DFT (PBEsol) predicts that tetragonal U2RhTl8 (P4/mmm) has a D(E) averaged from about 0.4 eV below to about 0.4 eV above E_F of 1.268 states/eV per atom, a spin polarisation of the electronic states near the Fermi level of 51.66 % and a largest on-site spin moment of 1.829 Bohr magnetons. DFT (PBEsol) gives Ni2SiSe4 (Fd-3m) a D(E) averaged from about 0.4 eV below to about 0.4 eV above E_F of 0.587 states/eV per atom. DFT (PBEsol) predicts that trigonal V2SnO6 (P-31m) (spin-paired calculation) has a D(E) averaged from about 0.4 eV below to about 0.4 eV above E_F of 0.654 states/eV per atom and an energy difference E − E_FM (reference initialized as FM) of 31.19 meV per V atom. r2SCAN meta-GGA gives Ta2NbMo3 (P4/mmm) a D(E) averaged from about 0.4 eV below to about 0.4 eV above E_F of 0.743 states/eV per atom. r2SCAN-L gives rhombohedral W6Ni7 (R-3m) a D(E) averaged from about 0.4 eV below to about 0.4 eV above E_F of 1.072 states/eV per atom. AM05 gives orthorhombic Ba4NiBiO8 (Cmmm) (+4.5% uniaxial deformation along [001], cell otherwise fixed) a D(E) averaged from about 0.4 eV below to about 0.4 eV above E_F of 0.445 states/eV per atom. rev-vdW-DF2 predicts that trigonal Zr3VS3Se5 (P3m1) (remark: doubtful: the average over energy may be far from the value at the Fermi level itself, and can even change the other way) has a D(E) averaged from about 0.4 eV below to about 0.4 eV above E_F of 0.462 states/eV per atom. WC gives tetragonal ordered Ba2.5Sr0.5LaCd4 (I4/mmm) a D(E) averaged from about 0.4 eV below to about 0.4 eV above E_F of 0.823 states/eV per atom. rev-vdW-DF2 predicts that monoclinic ordered TaSe0.25S2.75 (Pm) ((010)-plane biaxial strain: +1%) has a D(E) averaged from about 0.4 eV below to about 0.4 eV above E_F of 0.194 states/eV per atom, an E(ε) − E(0) of 1.313 meV atom⁻¹ and an average in-plane stress (σ_xx + σ_yy)/2 (tensile > 0) of 1.126 GPa. rev-vdW-DF2 gives monoclinic ordered Hf0.5Zr0.5SnSeTe3 (Pm) (constrained to the HfZrTi2Se2Te6 lattice) a D(E) averaged from about 0.4 eV below to about 0.4 eV above E_F of 0.447 states/eV per atom. LAK gives orthorhombic ordered NbPtGe0.5Si0.5 (Pmc2_1) a D(E) averaged from about 0.4 eV below to about 0.4 eV above E_F of 0.509 states/eV per atom. HSE06 hybrid DFT predicts that orthorhombic Yb3Ag2HgGe3 (Amm2) has a D(E) averaged from about 0.4 eV below to about 0.4 eV above E_F of 0.564 states/eV per atom.